Simulation summary

Crystal & Space group & System & Method & Remark & Substitution energy [eV] \\
\hline
Al2 Ca1 Mg1 Pt2 & #164 & In(Al), site fraction 1/12 & MS2 & doubtful: it includes the strain energy of another functional's geometry & 0.43 \\
A15 Nb3Pt & Pm-3n & Be substituting for Pt, 1 in 8 & r2SCAN+SOC & - & 1.59 \\
sodalite-type Ca4Al6O13 & - & C(Al), site fraction 1/12 & PBEsol & - & 6.82 \\
Ca2Pd3Al4Ge & P-4m2 & Sr substituting for Ca, 1 in 8 & r2SCAN & - & 0.13 \\
Ag1 Te8 V4 & #119 & Se(Te) (4-fold site), site fraction 1/16 & PBEsol & - & -0.31 \\
Cu2 S2 Si1 Te2 Zn1 & #5 & As(S), site fraction 1/8 & r2SCAN+D3(BJ) & doubtful & 1.42 \\
Cd3S2Se & Fdd2 & Sb substituting for Se, 1 in 4 & HSE06 & doubtful: it includes the strain energy of another functional's geometry & 2.76 \\
Ag1 In3 P2 Se2 & #115 & Pb(In) (next to 4 P), site fraction 1/12 & r2SCAN & - & 1.60 \\
Co1 Cr4 Ga1 S8 & #216 & Bi(S) (next to 1 Co and 3 Cr), site fraction 1/32 & PBEsol & - & 2.27 \\
KPbF$_2$Br & C2/c & Rb replacing K, 1 of 6 replaced & r2SCAN+rVV10 & - & 0.09 \\
MgCdSTe & I212121 & As substituting for S, 1 in 8 & PBEsol+D3(BJ) & doubtful: it includes the strain energy of another functional's geometry & 2.85 \\
Al1 In1 N3 Sc1 & #10 & Pb(Al), site fraction 1/4 & r2SCAN+rVV10+SOC & doubtful: it includes the strain energy of another functional's geometry & 5.15 \\
Ag2 Ge1 S3 & #36 & Ga(Ge), site fraction 1/6 & WC & doubtful: it includes the strain energy of another functional's geometry & -0.57 \\
Al2 Au8 Y1 & #12 & Zr(Y), site fraction 1/4 & HSE06 & - & 1.43 \\
ordered Cd0.75Zn0.25Se0.5Te0.5 & #6 & In(Cd) (site 2 of 3), site fraction 1/12 & HSE06 & - & 1.20 \\
delafossite ScCuO2 & R-3m & Ge substituting for Cu, 1 in 7 & PBEsol & - & 0.83 \\